Computed values

TiO$_2$(101) (anatase, clean surface), surface Ti atom (bonded to 5 O, and to O of the adsorbate; 0.5 Å below the adsorbate-free surface's top heavy atom) beside the adsorbed product of the step MoO2Cl* → MoO2* + Cl* (earlier: MoO2Cl2 dissociates at its bond to Cl), surface coverage 0.86 nm⁻² | HSE06 ΔSCF on r²SCAN+rVV10 geometries (remark: its lab check passed, but had no case like this; its calibration, in a metal, may not carry over; the product may have lower forms; less sure for a transition metal in a compound) | core-level Ti 2p3/2 binding energy (from the vacuum level of the adsorbate-free surface, calibrated to one measured line): 463.60 eV
clean (001) face of TiSi$_2$ in the C54 structure, surface Ti atom (bonded to 8 Si; 0.1 Å below the surface's top heavy atom; one of 8 alike) | r²SCAN ΔSCF on r²SCAN+rVV10 geometries (remark: its lab check passed, but had no case like this; the thin slab distorts; the surface is metastable, as it has a lower form; its calibration, in a metal, may not carry over) | core-level Ti 2p3/2 binding energy (from the Fermi level, calibrated to one measured line): 453.74 eV
fully oxygen-covered TiN(111), with the O adatoms extending the N sublattice and a third of them carrying H, surface Ti atom (bonded to 3 O, and to 3 O of the adsorbate; 0.9 Å above the adsorbate-free surface's top heavy atom) beside intact adsorbed O3, surface coverage 1.08 nm⁻² | RPBE ΔSCF on r²SCAN+rVV10 geometries (remark: its lab check passed, but had no case like this; an idealized termination; its calibration, in a metal, may not carry over; at best metastable, as a reacted form is lower; a bond of the surface opens) | core-level Ti 2p3/2 binding energy (from the Fermi level, calibrated to one measured line): 456.05 eV
monoclinic ZrO2(010) between TiN(001) electrodes with 5.5 more O per nm², mean line of the regular Ti atoms inside the electrode in a stack | r²SCAN ΔSCF (remark: one small model of the interface) | core-level Ti 2p3/2 binding energy (from the Fermi level, calibrated to one measured line): 455.04 eV
amorphous HfO2 between TiN(001) electrodes, Ti atom (bonded to 5 N at 2.03 to 2.12 Å; 2.2 Å from the defect's centre; 2.1 Å into the electrode from the electrode's outer plane) at an N vacancy (4.2 Å into the electrode from the electrode's outer plane) in a stack | LAK ΔSCF on r²SCAN geometries (remark: atoms' shifts narrowly missed their lab check; one small model of the interface; the stack has a lower, rebuilt form) | core-level Ti 2p3/2 binding energy (from the Fermi level, calibrated to one measured line): 454.69 eV | core-level Ti 2p binding-energy shift (relative to the mean line inside the electrode without the defect): -0.37 eV